First-principles data

Q: What does r²SCAN+rVV10 give for the reaction Al-O + H2O → Al-OH + H-O of one molecule with one Al-O bond in amorphous LaAlO3 (at one 1.76 Å bond picked for a low transition state and for a low product, with the attacked Al bonded to 4 O, and the leaving O to 2 Al and 1 La at angles of 95° and 121° to the bond, in the product) (remark: a learned potential made the glass; other bonds change too; the attacked bond doesn't fully break)?
A: The Al–O distance (attacked atom to leaving atom) is 1.92 Å, the Al(attacked)–O(molecule) distance is 1.86 Å, the distance between the O of the molecule and the transferred H is 2.74 Å and the distance of the transferred hydrogen atom from the leaving oxygen atom is 1.02 Å.

Task: estimate the r2SCAN result for a Zn atom (bonded to 4 O; 3.93 Å from the defect) at interstitial H (charge +1; as a hydroxyl; nearest metals Ga at 2.4 Å, Zn at 2.4 Å, Ga at 2.6 Å, Ga at 3.1 Å and Ga at 3.3 Å) in amorphous Ga-Zn mixed oxide with a molar Ga-to-Zn ratio of 2:1 (remark: such values missed their lab check; a learned potential made the glass).
Answer: C_Q(⁶⁷Zn) -25.3 MHz and ηQ 0.27

Q: What does BEEF-vdW on rev-vdW-DF2 geometries give for an ordered monolayer of the sulfonic acid C18H38O3S (R-SO3H → RSO3* + H*, R = octadecyl, H* on a surface anion) on adsorbate-free GaN(10-10) (remark: this kind of calculation missed its lab check)?
A: The surface density that minimises the energy per adsorbed molecule (2.43, 3.04 and 4.06 compared) is 3.04 molecules/nm².

Q: What does transition-state theory on PBEsol give for one Ag adatom at the triangular-microfaceted B step of the Ti(0001) surface (remark: the same calculation in r2SCAN+rVV10 missed its lab check on barriers)?
A: The hopping rate per path for step descent at 25 °C is 0.19 s⁻¹, the hopping rate per path for step descent at 100 °C is 65 s⁻¹, the hopping rate per path for step descent at 250 °C is 50000 s⁻¹ and the hopping rate per path for step descent at 400 °C is 2e+06 s⁻¹.

Q: What does r²SCAN ΔSCF on HSE06 geometries give for an O atom (bonded to 1 Al at 1.86 Å and 2 Ge at 1.91 to 1.93 Å; 4.2 Å from the defect's centre; 0.6 Å into the amorphous Al2O3 from the interface) at a Ge dangling bond (backed by three Ge) with N in place of the Ge (charge -2; 1.2 Å into the Ge from the interface) in a stack of Al₂O₃/Ge(001) interface (remark: atoms' shifts narrowly missed their lab check; one small model of the interface)?
A: The defect-induced shift in the O 1s binding energy of the same atom is -0.39 eV.

Q: What does HSE06 give for a substitutional Al impurity at the Si site paired with a C antisite on the Si site in 3C-silicon carbide [F-43m] (in its lowest form at each charge) (remark: not checked against measurements)?
A: The lowest eigenvalue of the elastic dipole tensor in charge state +1, with the Fermi level at the VBM (positive for lattice expansion) is -7.9 eV, the P2 (principal elastic dipole components ordered P1 ≤ P2 ≤ P3, positive = expansive), q = +1, EF = E_VBM is -6.1 eV and the largest elastic dipole eigenvalue at charge +1, Fermi energy at the valence-band maximum (positive if the lattice expands) is 2.0 eV.

Task: estimate the PBE0-D3(BJ) on r²SCAN+rVV10 geometries result for the reaction Si-Si + NH3 → Si-NH2 + H-Si of one molecule with one Si-Si bond in Si₅₂N₅₆H₁₆ supercell representing Si-rich amorphous SiN:H with 13 at% H (at one 2.43 Å bond picked for a low transition state, with the attacked Si bonded to 3 N and 1 Si, and the leaving Si to 1 H, 2 N and 1 Si at angles of 106°, 110° and 117° to the bond) (remark: the glass is a bond-switching model; the highest of 2 saddles; leaves out any barrier to the bond's final parting; a higher saddle may lie on the way).
Answer: calculated Eg(Γ) at the transition state 3.71 eV

Task: estimate the optB88-vdW//rev-vdW-DF2 result for Rh(acac)3(ads) → Rh(CH₃C(O)CHC(CH₂)O)(acac)2(ads) + H(ads) on B-precovered Rh(211) (11.2 B/nm²) (1.78 nm² cell, acac: acetylacetonate) (remark: the same calculation in rev-vdW-DF2 missed its lab check on clean surfaces' barriers; the surface itself rearranges).
Answer: Ea from the adsorbed reactant 0.83 eV

Q: What does TASK give for C14 YOs2 [P63/mmc] (remark: not checked against measurements; the lattice has imaginary phonons at 295 K in one or more functionals)?
A: The ρ₀λ product along a (constant mean free path approximation) is 13.0 ×10⁻¹⁶ Ω m², the resistivity–mean free path product for transport along c, constant-λ approximation is 7.81 ×10⁻¹⁶ Ω m² and the (ρ₀λ)_avg, average over transport directions, constant mean free path is 10.7 ×10⁻¹⁶ Ω m².

Q: What does r²SCAN+rVV10 give for W/Cu(100) (single W adatom, 0.25 ML S) (remark: the added element's arrangement is assumed)?
A: The nearest-neighbour distance to S at the saddle point for the most facile hop is 2.16 Å, the adatom z coordinate at the saddle point of the easiest hop, with the clean surface's topmost atom at z = 0 is 0.39 Å, the Bader charge at the saddle point for the most favorable hop is 0.75 e and the adatom spin moment magnitude (Hirshfeld) at the lowest-barrier hopping saddle point is 1.95 μB.

Task: estimate the transition-state theory on r²SCAN on r²SCAN+rVV10 geometries result for one Xe atom in non-crystalline TiSi₂O₆ (remark: not checked against measurements; a learned potential made the glass; uncertain by an order of magnitude or more; a real film may be far more permeable).
Answer: 5-cell median of log₁₀ permeability at 25 °C in the dilute limit, with permeability in mol·m/(m²·s·Pa) -67.8, 5-cell median of log₁₀ permeability at 200 °C in the dilute limit, with permeability in mol·m/(m²·s·Pa) -48.1, 5-cell median of log₁₀ permeability at 400 °C in the dilute limit, with permeability in mol·m/(m²·s·Pa) -38.1 and 5-cell median of log₁₀ permeability at 900 °C in the dilute limit, with permeability in mol·m/(m²·s·Pa) -28.0

Q: What does RPBE//r²SCAN+rVV10 give for the reaction O-H* + O-ZnEt* → (O)2Zn* + C2H6 (later ligand exchange; following O-H* + ZnEt2 → O-ZnEt* + C2H6; the grafted Zn is bonded to two O and one OH of the surface) on hydroxylated monoclinic HfO2(001), with 7.6 bridging OH per nm² (1.06 nm² cell) (remark: not checked against measurements)?
A: The reaction energy ΔE with the products at infinite separation is 0.76 eV and the reaction energy to the infinitely separated products, at the most favorable site found is -0.11 eV.